In₂GaNaF₆ (R3̄m) by r2SCAN meta-GGA → hole mass (harmonic mean over directions) 1.877 m_e
Ca₂NaKCl₂Br₄ (Amm2) by r2SCAN meta-GGA → hole mass (harmonic mean over directions) 1.456 m_e, highest zone-centre vibration of the computed cell 236.6 cm⁻¹, energy of mixing from KCaClBr2 and NaCaClBr2 in the Cmcm structure 2.669 meV/atom
CaSrSi (F4̄3m) by GLLB-SC (remark: doubtful) → hole mass (harmonic mean over directions) 0.718 m_e
TlLi₂Cl₃ (Immm) by r2SCAN+SOC → hole mass (harmonic mean over directions) 0.842 m_e
AlAgMg₂S₄ (I4̄2m) by DFT (PBEsol) → hole mass (harmonic mean over directions) 1.793 m_e, shear modulus (Hill average) 19.44 GPa, Young's modulus (Hill average) 53.02 GPa, elastic constant C11 81.82 GPa, elastic constant C12 58.66 GPa
Sr₆AsP₃ (Cm) by r2SCAN meta-GGA (remark: doubtful: it relaxed to a cell whose proportions differ from the given one's by over 8%) → hole mass (harmonic mean over directions) 0.655 m_e, highest zone-centre vibration of the computed cell 246.3 cm⁻¹, energy of mixing from Sr3P2 and Sr3As2 in the P-3m1 structure 1.285 meV/atom
Pb₃ZrO₈ (C222) by HSE06 hybrid DFT (remark: doubtful) → hole mass (harmonic mean over directions) 1.488 m_e
Ca₄SeTe₃ (Cmmm) by DFT (PBEsol) → hole mass (harmonic mean over directions) 0.331 m_e, shear modulus (Hill average) 27.34 GPa, Young's modulus (Hill average) 67.65 GPa, Poisson's ratio (Hill average) 0.237, longitudinal speed of sound in a polycrystal 4.269 km/s